r²SCAN predicts that RbV3O6(SeO3)2 (P63) has a V quadrupolar coupling constant C_Q (absolute value) of 7.85 MHz and a highest V NQR frequency of 1.61 MHz.